{"formula": "OH⁻-mediated Ge–Si bond scission in the SiGe model cluster GeH2(SiH3)-SiH3 in water", "case": "explicit solvation by 6 extra waters, 1 molar etchant, direct channel, not via an adduct", "xc": "PBE0-D3(BJ)/SMD//B3LYP-D4", "remark": "this method missed its lab check; the change with temperature is unreliable; ωB97M-V's barriers for Ge and SiGe are far above those from measured etch rates", "common logarithm of the transition-state theory (TST) rate per bond per second in 1 molar etchant at 80 °C": -6.3}
{"formula": "Si-O bond breaking by the H3PO4/H3O⁺ pair in the water-solvated Si(CH3)3-OSiH3 cluster model of a low-dielectric-constant organosilicate", "case": "reactants plus 3 explicit H2O, preformed etchant complex conc. 1 M, direct non-adduct route", "xc": "LC-ωPBE-D3(BJ)/SMD//B3LYP-D4", "remark": "this method missed its lab check; the change with temperature is unreliable", "common logarithm of the transition-state theory (TST) rate per bond per second with 1 molar pre-associated etchant at 80 °C": -2.7, "common logarithm of the transition-state theory (TST) rate per bond per second with 1 molar pre-associated etchant at 160 °C": -1.6}
{"formula": "cleavage of the Hf-N bond by aqueous F⁻ in the HfF3-NH2 cluster model of an oxidized Hf nitride surface", "case": "3 additional explicit water molecules, 1 M etchant, pathway in which the metal first binds the incoming group", "xc": "DLPNO-CCSD(T)/CBS//B3LYP-D4 plus ωB97M-V/SMD solvation", "remark": "this method missed its lab check; the change with temperature is unreliable; the metal has fewer neighbors than in many solids, so may react far more easily than its film; the metal may hold too few waters; ωB97M-V's barriers on metals are below measured ones", "common logarithm of the transition-state theory (TST) rate per bond per second in 1 molar etchant at 80 °C": 4.7}
{"formula": "aqueous-phase hydrolysis of the W-O linkage by water in the WO2(OH)-OWO2OH cluster representing WO3", "case": "1 extra explicit H2O, pure water with no added etchant, hydrolytic mechanism", "xc": "PBE0-D3(BJ)/SMD//B3LYP-D4", "remark": "this method missed its lab check; the change with temperature is unreliable; the metal has fewer neighbors than in many solids, so may react far more easily than its film; the metal may hold too few waters; ωB97M-V's barriers on metals are below measured ones; forms with a further bridge, which can be much lower, were left out", "log10 of the per-bond transition state theory rate in s⁻¹ at 80 °C in pure H2O": 7.9, "log10 of the per-bond transition state theory rate in s⁻¹ at 160 °C in pure H2O": 7.7}